Calculated properties

- hexagonal lanthanum sesquioxide in P-3m1, complex of nitrogen at the oxygen position and yttrium at the lanthanum position (N_O–Y_La): HSE06 binding energy of the complex ((N_O–Y_La)^{×} formed from N_O^{×} + Y_La^{×}, energy cost of separating the pair) 0.05 eV, binding energy of the complex ((N_O–Y_La)′ formed from N_O′ + Y_La^{×}, energy cost of separating the pair) 0.00 eV